thermal-mode ALD of RhAl, step 1 RhF6, step 2 AlI3, step 3 H2, on the RhAl(110) growth surface with both Al and Rh in the terminating layer, doses: 10 Pa for 2 s then 100 Pa for 10 s then 100 Pa for 10 s, with 5 s purges by a mean-field microkinetic model on r²SCAN+rVV10//rev-vdW-DF2 (worse than guessing on published processes) (remark: this model missed its lab check; saturation is unsure, as dense layers rebuild the surface; self-limited growth, off the film's composition, with solid AlF3 favoured; not yet steady; the outcome rests on a by-product's vapour pressure, which is very unsure) -> net Al gain per ALD cycle at a substrate temperature of 200 °C 0.00 atoms/nm², net Rh gain per ALD cycle at a substrate temperature of 200 °C 0.74 atoms/nm²
RuAl (Pm-3m), freestanding 0.75-nm-thick (100)-oriented thin film, 5 atomic planes, Al termination on each side, ordered H adsorption on the top surface at 5.6 atoms nm⁻² by DFT (r2SCAN) -> geometry-optimised interlayer separation (layers 1 and 2 from the top) 1.384 angstrom, geometry-optimised interlayer separation (layers 2 and 3 from the top) 1.509 angstrom, geometry-optimised interlayer separation (layers 3 and 4 from the top) 1.576 angstrom